First-principles data

With rev-vdW-DF2 with HSE06 band edges, we obtain for Cu replacing Mg in MgZnO2 (Pmc21, orthorhombic) (ordered compound, μi set to the pure elements) (remark: not checked against measurements) an energy of defect formation with the Fermi level at the gap centre of 5.15 eV and a stable charge state q at midgap EF of 0.00 e. Calculations on antipolar orthorhombic (Pbca) ZrO2 with Mg on 6.25% of the cation sites and compensating vacancies on 3.12% of the O sites (clamped to the polar phase's (111) plane at +2% biaxial strain, in its own lowest orientation, one quasi-random Zr30Mg2O62 cell) with PBEsol (remark: not checked against measurements) yield a shortest pseudocubic lattice parameter of 5.079 angstrom, a median of the three pseudocubic lattice parameters of 5.158 angstrom and a longest pseudocubic axis of 5.248 angstrom. With r2SCAN, we obtain for an O atom (of a hydroxyl; neighbours Ga at 1.88 Å (which has 5 O), In at 2.16 Å (6 O), In at 2.63 Å (6 O); H at 0.991 Å; 0.99 Å from the defect) at interstitial H (charge -1; as a hydroxyl; nearest metals Ga at 2.3 Å, Ga at 2.4 Å, In at 2.8 Å, In at 3.0 Å and In at 3.1 Å) in amorphous In-Ga mixed oxide with a molar In-to-Ga ratio of 3:1 (remark: such values missed their lab check; a learned potential made the glass; it may ionize in a larger cell; metals trap two of the electrons, and in HSE06 such forms are almost never as stable as charge +1; the sign means little, as η is near 1) a ¹⁷O quadrupolar coupling constant C_Q of 5.62 MHz and an asymmetry ηQ of the quadrupole coupling tensor of 0.80. Calculations on F at the Σ5 (310)[001] symmetric tilt grain boundary in fcc Al (dopant on Al site, 3.96 dopant atoms/nm²) with r2SCAN (remark: the solute changed the boundary's structure) yield a nearest-neighbour F–Al spacing (minimum) of 1.83 angstrom and an additional expansion perpendicular to the boundary plane vs. the clean boundary of 0.03 angstrom. Calculations on an O atom (neighbours Ga at 1.84 Å (which has 4 O), Ga at 1.98 Å (5 O), Ga at 2.00 Å (5 O)) in amorphous Ga-Zn mixed oxide with a molar Ga-to-Zn ratio of 5:1 (pristine structure from quench run 5, 1 eV line broadening, absolute energy scale set by the measured peak of ZnO) with LAK with a full core hole on r²SCAN geometries (remark: not checked against measurements; a learned potential made the glass) yield an oxygen K-edge photoabsorption cross section at peak 1 of 2 of 1.44 Mb and a maximum cross-section σ_max of O K-edge absorption peak 2 of 2 of 0.59 Mb. With rev-vdW-DF2//r²SCAN+rVV10, we obtain for the reaction Y-O-H* + SiCl4 → Y-O-SiCl3* + HCl (next cycle's ligand exchange; following O-H* + YCp3 → O-Y(C5H5)2* + CpH and then O-Y(C5H5)2* + H2O → O-Y(C5H5)(OH)* + CpH and then O-Y(C5H5)(OH)* + H2O → O-Y(OH)2* + CpH; the grafted Y is bonded to three O and one OH of the surface) on α-cristobalite SiO2(101) with 4.9 single silanols per nm² (1.63 nm² cell) (remark: r2SCAN+rVV10 missed its lab check on barriers; a barrierless path may exist; a higher saddle may lie on the way; a surface group had already gained or lost an atom, unlike in the equation; the starting fragment isn't quite the equation's) an activation energy from the adsorbed state of 0.61 eV, a ΔE‡ relative to separated reactants of -0.40 eV, a ΔE‡_rev (from an intermediate) of 1.19 eV and an overall energy barrier including desorption (largest rise from any state to a subsequent one) of 0.62 eV. Calculations on B replacing Ge complexed with an O interstitial in zinc blende SiGe (an ordered alloy, charge -1, Cs symmetry, local vibrational mode: the 5th highest of 11, mostly of atoms other than the defect's O and B) with r2SCAN yield a harmonic ¹⁶O → ¹⁸O isotope shift for the defect O atom of -0.5 cm-1. With r²SCAN+rVV10, we obtain for the reaction Si-O + H2S → Si-SH + H-O of one molecule with one Si-O bond in amorphous SiOCN containing 11 atomic percent hydrogen (modeled as Si40O40N18C10H14) (at one 1.66 Å bond picked as typical, with the attacked Si bonded to 2 O, 1 N and 1 C, and the leaving O to 2 Si at an angle of 120° to the bond, with the molecule beside it, before it reacts) (remark: the glass is a bond-switching model) a Bader charge on Si at the site of attack of 3.07 e, an AIM charge on the departing oxygen atom of -1.63 e, a Bader charge on the S atom of the molecule of 0.10 e and an atoms-in-molecules (AIM) net charge of the transferred hydrogen of -0.03 e.